r²SCAN run on a-In–Ga–Zn–O with cation ratio In:Ga:Zn = 1:4:1, Ga atom (bonded to 4 O and 1 H; to 4 O without the defect; 1.81 Å from the defect) at interstitial H (charge -1; as H on metal; nearest metals Ga at 1.6 Å, Ga at 1.8 Å, Zn at 2.8 Å, Ga at 3.1 Å and In at 3.2 Å) (remark: not checked against measurements; a learned potential made the glass; usually not the lowest form at this charge; without the cell's charged background, about 0.2 eV higher per unit of positive charge; with the core hole its sign may differ) finished: ΔE_B(Ga 1s, initial state) with respect to the pristine-film Ga average = 0.41 eV, initial-state contribution to the Ga 1s binding energy shift, referenced to the same atom with no defect present = -0.13 eV
rev-vdW-DF2 run on a bilayer of SnSSe (Se-Sn-S from the bottom) on SnSSe (S-Sn-Se from the bottom) in AbC BcA stacking, sites lettered from the bottom, anions in capitals (remark: not checked against measurements; sensitive to the choice of valence shells) finished: total energy referenced to the AbC AbC stacking order = 22.46 meV per unit cell, d_int (distance between the layers' facing atomic planes) = 3.147 angstrom
r²SCAN+rVV10 run on bare (001) surface of monoclinic WO3, reaction InMe3 → InMe2* + Me* (dissociative adsorption), in-plane supercell area 1.08 nm² (remark: not checked against measurements; charge probably enters the slab's conduction band, so it's sensitive to the k-mesh and method) finished: reaction energy ΔE, separated reactants → product, at the most favorable site found = -2.25 eV
r²SCAN run on amorphous InZnO_x (In/Zn = 1/2), O atom (bonded to 3 In and 1 Zn; 2.92 Å from the defect) at an O vacancy with two H 4.3 Å away (charge 0; as two H on metals; the missing O was bonded to 4 In; the metals nearest to the vacant site are In at 2.2 Å, In at 2.7 Å, In at 2.7 Å, In at 2.9 Å and Zn at 3.0 Å) (remark: not checked against measurements; a learned potential made the glass; includes a lasting rearrangement of the glass; with the core hole its sign may differ) finished: ΔE_B(O 1s, initial state) with respect to the pristine-film O average = 0.12 eV, initial-state contribution to the O 1s binding energy shift, referenced to the same atom with no defect present = 0.13 eV
r²SCAN+rVV10 run on Sb monomer on Ir(111) (remark: not checked against measurements) finished: adatom binding energy relative to the free atom (negative = bound) = -4.819 eV
HSE run on O_i near the a-Al2O3/a-SiO2 interface, z = 0.1 Å into a-SiO2 (z = 0 at interface 2), bonding neighbors: q = +1, 1 Al + 1 O, and q = -2, 3 Al (remark: one site in one model) finished: total spin magnetic moment (q = 0) = 0.00 μ_B, shortest bond distance from the O atom, to a neighboring O, charge state 0 = 1.459 angstrom, q_IAO(O), charge state 0 = -0.47 e
harmonic transition-state theory on RPBE//rev-vdW-DF2 run on reaction Ru(cymene)(chd)* → Ru(cymene)* + chd* on Ru(10-15) precovered with 5.9 CO per nm², 1.69 nm² cell, chd: 1,3-cyclohexadiene, cymene: p-cymene (remark: any barrier to entering the layer is left out; may be too fast, as any rise to the separated fragments isn't counted) finished: log₁₀ of the reaction probability per gas-surface collision at 300 °C, without blocking by the layer = -21.8
r²SCAN+rVV10 run on bare (001) surface of monoclinic ZrO2, etch step *ZrCl2 + HCl(g) → *ZrCl2-Cl + H (on 1 O), where Cl is shared with Zr (HCl splitting its H-Cl bond; once the site has reacted with 2 HCl), A_cell = 1.07 nm² (remark: the surface is metastable, as it has a lower form) finished: change in zero-point energy from the separated reactants to the product = 0.14 eV
rev-vdW-DF2 run on amorphous HfO2 with 6.7 OH/nm², band of the antisymmetric Hf-O stretch of O bonded to two Hf (mixed with the antisymmetric Hf-O stretch of OH bonded to two Hf; one mode per cell) at the reacting site after the step O-H* + O-HfCl3* → (O)2HfCl2* + HCl (earlier: HfCl4 binds at O-H and loses Cl as HCl), 1.2 nm² per periodic cell (remark: such values missed their lab check in r2SCAN+rVV10; one small patch, and a learned potential made the glass; the product may have lower forms) finished: harmonic wavenumber = 646 1/cm
rev-vdW-DF2 run on the reaction CH3CH2I* → CH2CH2I* + H* on Rh(111) precovered with 1.9 (Cp) per nm², 1.57 nm² cell (remark: this method missed its lab check on clean surfaces' barriers; an adsorbed state may be short-lived; only an estimate, as no saddle converged; further bonds break past the saddle) finished: E_TS − E(separately adsorbed products) = 0.64 eV
r²SCAN+rVV10//rev-vdW-DF2 run on MoH2Cp2 adsorbed on Mo(110) precovered with 4.6 NH per nm², slab cell with a surface area of 1.75 nm² (remark: the same calculation in rev-vdW-DF2 missed its lab check on clean surfaces; an adsorbate's ring lies on the surface, and has nearly left its metal; an adsorbed state may be short-lived; it may split as it lands) finished: adsorption energy penalty vs. the clean surface (positive = weaker binding) = 0.72 eV
HSE06 on r²SCAN+rVV10 geometries run on bilayer of WSiGeN4 (N-Ge-N-W-N-Si-N from the bottom) on WSi2N4 in AbBcBbA BaAcAaB stacking, stacking written from the bottom layer up, anion sites capitalized, lattice mismatch fully accommodated by strain (remark: not checked against measurements) finished: valence band maximum at the Γ point with respect to the top-surface vacuum level = -4.824 eV, fraction of the VBM probability density in layer 1 from the bottom = 98 %, fraction of the VBM probability density in layer 2 from the bottom = 2 %, conduction band minimum at K relative to the top vacuum level = -2.976 eV, layer 1 character of the conduction-band minimum (bottom layer = 1) = 0.00 %, layer 2 character of the conduction-band minimum (bottom layer = 1) = 100 %
HSE run on aluminum nitride, Zn–Li complex (Zn_Al–Li_Al), charge 0, spin 3/2, about Cs symmetry, nucleus: Li with 4 N at 1.96 to 2.13 Å, part of the defect, 2.13 Å from the atom with the most spin finished: ⁷Li Fermi contact coupling A_iso = 1.10 MHz, axial component b of the ⁷Li hyperfine tensor (A∥ = A_iso + 2b) = -1.44 MHz, ⁷Li quadrupolar coupling constant C_Q = 0.19 MHz, spin-up minus spin-down electron count in the atom's Voronoi cell = 0.110 electrons, p-projected spin magnetization within the atom's PAW sphere = 0.015 electrons
RPBE on rescaled r²SCAN geometries run on CoSi2 in Fm-3m, cleavage through a sheet of Nb on Co sites in the (111) plane, fluorite-type structure, 2.05 Nb per nm² or 1 per 4 primitive cells of the plane, neutral cell, cut between atomic planes 1.53 Å apart, with Si outermost on both sides (remark: not checked against measurements) finished: change in the work of rigid separation from the pure host value, per niobium atom = -0.34 eV, rigid-block cohesive strength estimated at the separation of maximum traction in r2SCAN = 24.4 GPa, estimated change in peak cohesive stress (σ_max − σ_max,pure)/σ_max,pure at the r2SCAN peak-traction opening = -3.1 %
r²SCAN+rVV10 run on TiO2 in the amorphous state, reaction Ti-O + HCl → Ti-Cl + H-O of one molecule with one Ti-O bond, search over bonds of this kind, lowest result (remark: this method missed its lab check on reaction energies; a learned potential made the glass; the search is unsure in glasses with a metal; the attacked bond doesn't fully break) finished: reaction energy ΔE referenced to the isolated molecule and the bare glass, negative if favorable = -0.59 eV
HSE06//r²SCAN+rVV10 run on 4H-SiC(11-20) with 1.9 Cl per nm² adsorbed onto the initially bare surface, reaction 1/2 Cl2(g) → Cl(surface), 1.07 nm² slab cell (remark: r2SCAN+rVV10 missed its lab check on metals) finished: ΔE_r averaged over coverage from 0 to this value = -2.13 eV
r²SCAN run on AlPt in P213, #198, freestanding 1.22 nm (100) film, 10 atomic layers thick, Al/Pt termination on both sides, each cut 0.92 Å above the adjacent Al/Pt layer, ordered F adsorption on the top side at a coverage of 4.2 atoms/nm² finished: DOS at E_F per conductor atom = 0.225 states/(eV atom)
RPBE on r²SCAN geometries run on divanadium nitride in P-31m, #162, Ta incorporated on the vanadium sublattice (Ta_V), element-rich limits at μ_i = μ_i(pure element) or where a vacancy formation energy reaches zero, other compounds neglected (remark: not checked against measurements) finished: solution energy of Ta under V-rich conditions, relative to bulk Ta = 0.43 eV, solution energy of Ta under N-rich conditions, relative to bulk Ta = -0.85 eV
GGA-PBEsol run on hydroxylated α-cristobalite SiO2(101) (single silanols, 4.9 OH/nm²), band of the antisymmetric Hf-Cl stretch of Cl bonded to Hf (mixed with the skeletal bend at Si bonded to four O; 2 modes per cell) at the reacting site after the step Si-O-H* + HfCl4 → Si-O-HfCl3* + HCl (earlier: SiCl4 binds at O-H and loses Cl as HCl, then H2O replaces the grafted group's Cl with OH, releasing HCl (three times)), 1.6 nm² per periodic cell (remark: the product may have lower forms) finished: mean length of the bonds involved in the stretch = 2.377 angstrom
optB88-vdW on rev-vdW-DF2 geometries run on bare tetragonal SrTiO3(001), TiO2-ended, ordered monolayer of the sulfonic acid C18H38O3S (R-SO3H → RSO3* + H*, R = octadecyl, H* on a surface anion), 2-molecule cell, 2.2 molecules/nm² (remark: this kind of calculation missed its lab check; such changes were mostly too negative) finished: ΔΦ (vacuum level shift, no band bending) = -0.12 eV
transition-state theory on r²SCAN+rVV10 with PBEsol's prefactor run on single Mo adatom on Cr-substituted Cu(100) (Cr in 1/4 of the top layer) (remark: not checked against measurements; functionals disagree on its spin; the added element's arrangement is assumed) finished: single-path hopping rate in the second most favourable direction at 25 °C = 35 s⁻¹, single-path hopping rate in the second most favourable direction at 100 °C = 6200 s⁻¹, single-path hopping rate in the second most favourable direction at 250 °C = 2.3e+06 s⁻¹, single-path hopping rate in the second most favourable direction at 400 °C = 6.1e+07 s⁻¹
r²SCAN+rVV10//rev-vdW-DF2 run on reaction Hf(N(CH3)2)3(NH)* + H* → Hf(N(CH3)2)2(NH)* + HN(CH3)2* on Hf/N-terminated HfN(100) (remark: this method puts whole depositions too far uphill) finished: energy of reaction with all species adsorbed separately = 1.13 eV
r²SCAN+rVV10 run on a shorted capacitor of polar (Pca21) Hf0.5Zr0.5O2 (001) between N-ended TiN(111) electrodes, 8 cation planes thick, ordered alloy, rock-salt TiN strained to fit the film, abrupt single-domain model, polarization counted from cubic fluorite, with 1 O removed for each outermost cation at its top interface, polarized toward the top interface, at the interface that the polarization points away from (remark: not checked against measurements; an electrode reconstructed) finished: interface distance d from the film's terminal cations to the electrode's first atomic layer = 3.54 angstrom, intralayer buckling of the electrode's 1st layer = 0.25 angstrom, Bader charge per unit area of the electrode half nearer the interface = 1.63 e/nm², average net Bader charge of the outermost O in the film = -1.28 e, greatest out-of-plane protrusion of the film's O atoms past its interfacial cation layer = 1.24 angstrom
optB86b-vdW on r²SCAN geometries run on copper dialuminide in I4/mcm, #140, Sb dissolved, element-rich limits at μ_i = μ_i(pure element) or where a vacancy formation energy reaches zero, other compounds neglected (remark: the same calculation in r2SCAN missed its lab check; this route is in doubt) finished: Q (V_Al mechanism, equilibrium, Cu-rich, from the most stable site) = 1.57 eV, equilibrium activation energy for diffusion by the Al vacancy mechanism, relative to its most stable site (Al-rich limit) = 1.81 eV